Computed values

LAK on r2SCAN geometries gives an O atom (bonded to 1 In and 3 Zn; to 1 In and 2 Zn without the defect; 2.36 Å from the defect) at an O vacancy (charge +2; the missing O was bonded to 3 In and 1 Zn; nearest metals In at 1.8 Å, Zn at 2.2 Å, In at 2.4 Å, In at 2.6 Å and Zn at 3.3 Å) in a-InGaZnO4 model prepared by cooling at 270 K/ps (remark: such values missed their lab check; a learned potential made the glass; includes a lasting rearrangement of the glass) a quadrupole coupling C_Q of ¹⁷O of 1.92 MHz.
HSE06 on r2SCAN geometries gives an O atom (neighbours Ga at 1.85 Å (which has 4 O), Zn at 1.94 Å (4 O), In at 2.21 Å (6 O); H at 2.11 Å; 2.11 Å from the defect) at interstitial H (charge 0; as H on metal; nearest metals Zn at 1.8 Å, Ga at 2.2 Å, In at 3.2 Å, In at 3.3 Å and Ga at 3.3 Å) in a-InGaZnO (In:Ga:Zn = 1:2:1) (remark: a learned potential made the glass; the structure isn't a minimum in HSE06; this form is never the stable one in HSE06) a net s spin on the atom (in its PAW sphere) of 0.010 electrons and a net p spin on the atom (in its PAW sphere) of 0.176 electrons.
rev-vdW-DF2 with spin-orbit coupling gives an antiparallel bilayer of GaSe-type AlTe on InSe in AbbA CbbC stacking (sites lettered from the bottom, anions in capitals, strained to a common lattice) (remark: not checked against measurements) a calculated band gap of 0.92 eV.
r2SCAN+rVV10 predicts that the removal of one surface atom as Ni(g) on initially bare NiSi(010) surface (Pnma, shortest axis b) at an adsorbed Br coverage of 7.1 nm⁻² (1.13 nm² supercell) (remark: not checked against measurements; a rebuilt layer, which a real surface needn't reach; an upper bound; the starting surface has a lower form) has a removal energy (at the easiest site found, with any ligands taken from the surface) of 5.74 eV.
transition-state theory on ωB97M-V//r2SCAN+rVV10 gives tricarbonyl(trimethylenemethane)ruthenium adsorbed on a full inhibitor layer of 1,3-dimethylimidazol-2-ylidene (bound by IMe + H* → C5H9N2*; 0.7 per nm²) on a-SiO2 with an OH site density of 4.1 sites/nm² (surface cell area 1.45 nm²) (remark: not checked against measurements; one patch of a glass that a learned potential made; the slab has a lower form; with estimated vibrations) a Arrhenius activation energy of molecular desorption (250 °C) of 0.63 eV, a log10 of the rate constant of molecular desorption in s⁻¹ (150 °C) of 10.0, a log10 of the rate constant of molecular desorption in s⁻¹ (250 °C) of 11.4 and a log10 of the rate constant of molecular desorption in s⁻¹ (350 °C) of 12.4.
DFT-r2SCAN predicts that ruthenium (space group P63/mmc) (sheared along [0001] on (10-10), cell otherwise free to relax) has a shortest Ru-Ru distance (among the unstrained crystal's neighbours, at the highest stress) of 2.52 Å and a longest Ru-Ru distance (among the unstrained crystal's neighbours, at the highest stress) of 2.93 Å.
PBEsol ΔSCF on r2SCAN geometries gives a H–B defect pair (H(i)–B(Ga)) in gallium arsenide (charge -1, atom: B with 1 H at 1.20 Å and 3 As at 2.13 Å, part of the defect) (remark: such values missed their lab check, which had only other elements; one k-point can split like atoms by about 0.3 eV) a core-level B 1s binding-energy shift (relative to B on Ga's site at charge 0) of -1.20 eV.
CCSD(T)//ωB97X-D3(BJ) gives dissociative ionization of gaseous FeF(CO) to FeF⁺ + CO + 2e⁻ by electron impact (remark: not checked against measurements) a thermochemical threshold energy at 0 K of 9.46 eV.
DFT-HSE06 predicts that a regular Si-O bond near the interface of SiO2 on the polar faces of GaN (1.3 Å into the amorphous SiO2 from interface 1, the Ga face, (0001), of GaN against SiO2, total charge 0, reaction: among the atoms of Si-O + H2, a step that breaks Ga-O and H-H and forms Ga-H and O-H) (remark: one path at one site in one model; not checked against measurements) has a reaction energy (final less initial state) of 0.12 eV.
TASK on r2SCAN geometries predicts that a 3C-SiC crystal (F-43m) with 1.8×10²¹ indium atoms per cubic centimeter incorporated on 3.7% of its carbon sites (neutral dopants on a regular lattice, r2SCAN cell of the dopant-free crystal, SOC off) (remark: not checked against measurements) has a calculated mean energy of the majority-spin In p level in the gap (above the valence band edge) of 1.76 eV, a calculated bottom of the majority-spin In p level in the gap (above the valence band edge) of 0.84 eV, a calculated top of the majority-spin In p level in the gap (above the valence band edge) of 2.41 eV, a filling of the majority-spin In p level in the gap of 94 % and a share on In of the majority-spin In p level in the gap of 32 %.
PBE0-D3(BJ) on r2SCAN+rVV10 geometries gives the reaction Si-O + H2 → Si-H + H-O of one molecule with one Si-O bond in porous organosilica glass (SiCOH) with Me/Si = 2/3 (simulation cell: Si27C18O45H54) (3 typical bonds, averaged) (remark: the same calculation in r2SCAN+rVV10 missed its lab check on reaction energies; the glass is a bond-switching model) a reaction energy (from the free gas and the empty glass, negative if favourable) of 1.17 eV.
transition-state theory on r2SCAN+rVV10 predicts that the reaction Cl* + H* → HCl(g) (recombinative desorption) at the two atoms of one dimer (Si-Cl and Si-H) on otherwise clean Si0.25Ge0.75(001)-2×1, strained to the lattice of Si (−3.0%) (2.36 nm² cell) (remark: this method missed its lab check on barriers; one random arrangement of the alloy; the products lie above the transition state; the saddle may be that of another motion) has a log10 of the rate constant of crossing the barrier in s⁻¹ (300 °C) of -7.5, a log10 of the rate constant of crossing the barrier in s⁻¹ (400 °C) of -4.2 and a log10 of the rate constant of crossing the barrier in s⁻¹ (500 °C) of -1.7.
optB88-vdW//r2SCAN+rVV10 gives (dimethylamino)trimethylsilane adsorbed on bare TiSi2 (C54) (001) (surface cell area 1.57 nm²) (remark: not checked against measurements; includes a rearrangement of the surface; the slab has a lower form) a molecular adsorption energy (negative if bound) of -1.23 eV.
DFT-r2SCAN gives a substitutional Cr impurity at the Al site in alpha-alumina (N↑ − N↓ equivalent to 3 μB at q = 0 and 4 μB at q = -1) (remark: from an extrapolated curve; such barriers missed their lab check, and real ones can be far lower) a classical capture barrier from the configuration-coordinate curves (electron capture at charge 0) of 0.00 eV.
PBEsol on r2SCAN+rVV10 geometries predicts that a free-standing (01-11) film of 6 cation layers cut from hexagonal (P-3m1) La2O3 (indexed on a 3.9 × 3.9 × 6.1 Å cell, 2×1 cell, with 1 × (O replaced by 2 F) on each face per 55 Å² cell) (remark: not checked against measurements) has a surface energy (mean of both faces, relative to the crystal and free HF and H2O at 0 K) of -0.15 J/m2, an energy relative to the bulk hexagonal (P-3m1) phase and free HF and H2O at 0 K of -42.5 meV per cation, an energy change from the bare film (per O replaced by 2 F, taking up HF and giving off H2O, negative if favorable) of -2.970 eV and a magnitude of the difference between its faces' vacuum levels of 0.00 eV.
CCSD(T)//ωB97X-D3(BJ) gives formation of the PH3⁺ fragment ion via e⁻ + Au(PH3) → Au + PH3⁺ + 2e⁻ in the gas phase (remark: not checked against measurements) a thermochemical threshold energy at 0 K of 10.67 eV.
r2SCAN+rVV10 predicts that the ligand transfer F* + Hhfac → hfac* + HF, which hands hfac to a top Hf atom (originally bonded to 6 F) on a-HfOF2 (1.39 nm² supercell) (remark: one site of one small amorphous model) has a zero-point correction to the activation barrier (from the adsorbed state) of -0.08 eV, a zero-point correction to the transition-state energy (relative to the separated reactants) of -0.08 eV, a zero-point correction to the adsorption energy before reaction of -0.01 eV and a zero-point correction to the reaction energy (from the separated reactants to the separated products) of -0.12 eV.
rev-vdW-DF2//r2SCAN+rVV10 predicts that the reaction C3H8(g) → CH(CH3)2* + H* (dissociative adsorption; CH(CH3)2 goes to the Ga atom and H to the N atom) at two bonded surface atoms (bare Ga and bare N) on clean GaN(10-10) (1.32 nm² cell) (remark: not checked against measurements) has an adsorption energy before reaction (negative if bound) of -0.40 eV and a reaction energy (from the separated reactants to the product) of -1.59 eV.
ωB97X-D3(BJ) predicts that gaseous TiI4⁺ (doublet, cation of: titanium tetraiodide) has a Hirshfeld charge on the Ti atom of 0.25 e, a least positive Hirshfeld charge on one I atom of 0.13 e, a most positive Hirshfeld charge on one I atom of 0.25 e, a Hirshfeld spin population on the Ti atom of -0.03, a lowest Hirshfeld spin population on one I atom of 0.02 and a highest Hirshfeld spin population on one I atom of 0.50.
r2SCAN-D4//ωB97X-D3(BJ) predicts that the gas-phase dissociative ionization e⁻ + SnMe → Sn + CH3⁺ + 2 e⁻ (remark: not checked against measurements; an atom's spin-orbit lowering may be too small) has a thermochemical threshold energy at 0 K of 12.26 eV.
B2GP-PLYP-D3(BJ)//ωB97X-D3(BJ) gives the gas-phase dissociative electron attachment e⁻ + InMe2(CF3) → InMe2⁻ + CF3 (remark: not checked against measurements) a thermochemical threshold energy at 0 K of 1.51 eV.
B2GP-PLYP-D3(BJ)//ωB97X-D3(BJ) gives dissociative electron capture by gaseous ClOF to give ClO + F⁻ (remark: not checked against measurements) a thermochemical threshold energy at 0 K of -1.83 eV.
CCSD(T)//ωB97X-D3(BJ) gives the gas-phase dissociative ionization e⁻ + ZrH3Cl → ZrH2Cl⁺ + H + 2 e⁻ (remark: not checked against measurements) a thermochemical threshold energy at 0 K of 10.54 eV.
r2SCAN + Landauer transport gives Ni-site Al in the asymmetrical (1 -4 1)/(-11 -4 5) GB (Σ27, 35.4°) of NiAl with the CsCl structure (most favorable arrangement found at an antisite density of 3.83 nm⁻²) (remark: this method missed its lab check on pure metals' clean boundaries) a specific resistance of 0.928 fΩ m², a mean electron reflection probability (incident from the (1 -4 1) grain) of 47.9 %, a mean electron reflection probability (incident from the (-11 -4 5) grain) of 49.2 % and a Landauer conductance per area of 0.5230 ×10¹⁵ S/m².